When AlKO$_{6}$Si$_{2}$ in No. 88 is calculated with r2SCAN+rVV10 (remark: without LO-TO splitting), the highest optical phonon frequency at Γ is 1152 cm^-1.